First-principles data

At the HSE level, a Ge dangling bond (backed by two Si and one Ge) near the interface of SiO2 on relaxed Si0.25Ge0.75(001) (0.9 Å into the Si0.25Ge0.75 from interface 1, total charge 0, reaction: among the atoms of Ge• + HCl, a step that breaks Cl-H and forms Ge-H and Si-Cl) (remark: one path at one site in one model; only one step of a longer route, starting from an intermediate; not checked against measurements) shows a formation energy of the initial state from the neutral dangling bond and gas-phase HCl of 0.38 eV.
At the LC-ωPBE level, a Ge dangling bond (backed by three O) near the interface of nitrided GeO2 on Ge(001) (5.1 Å into the amorphous GeO2 from interface 1, total charge 0, reaction: Ge• + HCl → Ge-Cl + H) (remark: one path at one site in one model; the released atom ends up bonded, not free; not checked against measurements) shows a formation energy of the initial state from the neutral dangling bond and gas-phase HCl of 0.47 eV, an apparent activation energy relative to the separated neutral dangling bond and gas-phase HCl of 1.49 eV and an E_FS relative to neutral DB + HCl(g) of 0.05 eV.